Q: What does r²SCAN+rVV10 give for Br/Cu(111) with 18.2 Br atoms nm⁻² adsorbed on the originally clean surface (0.66 nm² cell) (remark: a lower structure may exist; a rebuilt layer, which a real surface needn't reach; from a provisional projection)?
A: The mean ICOHP of the intact back bonds to Cu after the modification (lifted surface Cu bonded to 3 Br of the added atoms) is -0.39 eV.